Simulation summary

KCu2VSe4 (Ama2) by r2SCAN + SOC => valence-band spin-splitting energy 0.00 meV, valence-band spin-splitting coefficient α 0.12 eV Å, spin splitting of the conduction band 0.00 meV
clinohedrite (CaZnSiO4·H2O) by r2SCAN + SOC => valence-band spin-splitting energy 0.00 meV, spin splitting of the conduction band 0.00 meV
Y8Ge3Te4S (R-3m) by r2SCAN+rVV10 => ρ × λ (worst axis) 34.8 ×10⁻¹⁶ Ω m²
La2YPd4Sn3 (P-4m2) by r2SCAN meta-GGA => formation energy -0.89 eV/atom